Simulation summary

According to DFT-r2SCAN, an O atom (bonded to 2 In and 1 Ga; 3.80 Å from the defect) at interstitial H (charge +1; as a hydroxyl; nearest metals Ga at 2.3 Å, Zn at 2.4 Å, Zn at 2.5 Å, Ga at 2.6 Å and Zn at 3.2 Å) in a-InGaZnO4 obtained at a quenching rate of 3 K ps⁻¹ (remark: such values missed their lab check; a learned potential made the glass) has a quadrupole coupling C_Q of ¹⁷O of 4.14 MHz and a field-gradient asymmetry η of 0.45.